[GGA-PBEsol] Li2SnO3 [Cmmm], +2.4% uniaxial strain along [100]: energy relative to the unstrained cell = 4.136 meV/atom, uniaxial stress, positive in tension = 5.135 GPa
[vdW-DF3-opt1] Hf2BiNaO6 [Imm2], -2% [001] uniaxial strain: energy relative to the unstrained cell = 3.232 meV/atom, uniaxial stress, positive in tension = -3.820 GPa
[GGA-PBEsol] B3N2As [I-4m2], +1.5% [110] uniaxial strain: energy relative to the unstrained cell = 2.406 meV/atom, uniaxial stress, positive in tension = 6.561 GPa
[LDA] ordered CdS0.75Te0.25 [Cm], -1% [100] uniaxial strain: energy relative to the unstrained cell = 0.387 meV/atom, uniaxial stress, positive in tension = -0.464 GPa
[r²SCAN] Ge3Si [P3m1], -1% biaxial strain in the (0001) plane: energy relative to the unstrained cell = 3.065 meV/atom, mean in-plane stress, positive in tension = -2.129 GPa
[r2SCAN+D3(BJ)] chalcopyrite zinc tin nitride, ε_biax = -1% in the (001) plane: energy relative to the unstrained cell = 1.460 meV/atom, mean in-plane stress, positive in tension = -1.775 GPa
[LDA] PbNa2I4 [Cmmm], ε_biax = +2.4% in the (001) plane: energy relative to the unstrained cell = 3.425 meV/atom, mean in-plane stress, positive in tension = 0.629 GPa
[AM05] SnAg2MgSe4 [I-42m], ε_biax = +0.5% in the (100) plane: energy relative to the unstrained cell = 0.155 meV/atom, mean in-plane stress, positive in tension = 0.187 GPa
[PET-OMat-S (machine-learned potential)] Al2NP [P3m1], ε_biax = +0.8% in the (11-20) plane: energy relative to the unstrained cell = 1.460 meV/atom, mean in-plane stress, positive in tension = 1.870 GPa
[vdW-DF3-opt1] AlB3N4 [P-4m2], +1.5% [110] uniaxial strain: energy relative to the unstrained cell = 2.245 meV/atom, uniaxial stress, positive in tension = 7.099 GPa
[r2SCAN+D3(BJ)-ATM+SOC] ordered Cd0.625Hg0.375S [P3m1], ε_biax = -2% in the (0001) plane: energy relative to the unstrained cell = 5.919 meV/atom, mean in-plane stress, positive in tension = -1.882 GPa
[mBEEF] BaSe2S [P-421m], -1% uniaxial strain along [100]: energy relative to the unstrained cell = 0.193 meV/atom, uniaxial stress, positive in tension = -0.262 GPa
[vdW-DF3-opt1] HgMoO4 [C2/c], +2.4% biaxial strain in the (100) plane: energy relative to the unstrained cell = 3.654 meV/atom, mean in-plane stress, positive in tension = 1.881 GPa
[GGA-PBEsol] InHg2CuSe4 [I-4], ε_biax = +1% in the (001) plane: energy relative to the unstrained cell = 0.772 meV/atom, mean in-plane stress, positive in tension = 0.477 GPa
[Stillinger-Weber (force field)] wurtzite CdSe [P63mc], +1.6% biaxial strain in the (11-20) plane: energy relative to the unstrained cell = 4.711 meV/atom, mean in-plane stress, positive in tension = 1.666 GPa
[PET-MAD-S 1.6 (machine-learned potential)] HfSnO4 [Cmmm], -1.5% biaxial strain in the (100) plane: energy relative to the unstrained cell = 9.834 meV/atom, mean in-plane stress, positive in tension = -8.748 GPa
[GFN1-xTB (tight binding)] GeBi2Te4 [R-3m], -0.5% uniaxial strain along [0001]: energy relative to the unstrained cell = 0.069 meV/atom, uniaxial stress, positive in tension = -0.165 GPa
[r²SCAN] orthorhombic barium titanium oxide, applied [001]–[010] shear of +2.25%: energy relative to the unstrained cell = 0.387 meV/atom, shear stress = 0.443 GPa
[r²SCAN] Zn3CdSe2Te2 [Pm], -3.6% (010) biaxial strain, out-of-plane dimension fixed (remark: doubtful: two programs disagree under PBEsol): energy relative to the unstrained cell = 29.59 meV/atom
[PET-MAD-S 1.6 (machine-learned potential)] wurtzite gallium(III) phosphide [P63mc], +1.6% [11-20] uniaxial strain: energy relative to the unstrained cell = 2.158 meV/atom, uniaxial stress, positive in tension = 2.090 GPa
[SevenNet-0+D3(BJ) (machine-learned potential)] Bi3SbS4Br4 [P1], +2.4% (100) biaxial strain, out-of-plane dimension fixed: energy relative to the unstrained cell = 5.497 meV/atom, mean in-plane stress, positive in tension = 1.225 GPa
[GGA-PBEsol] SnGe3S2Se2 [R3m], -1.5% (0001) biaxial strain, out-of-plane dimension fixed: energy relative to the unstrained cell = 4.300 meV/atom, mean in-plane stress, positive in tension = -2.182 GPa
[GGA-PBEsol] beta-silicon nitride, applied [0001]–[11-20] shear of +2.25%: energy relative to the unstrained cell = 1.597 meV/atom, shear stress = 2.172 GPa
[SevenNet-l3i5 (machine-learned potential)] Zn2Li2AsP [Cm], uniaxial ε_[100] = +2.4%, ε⊥ = 0: energy relative to the unstrained cell = 2.976 meV/atom, uniaxial stress, positive in tension = 2.422 GPa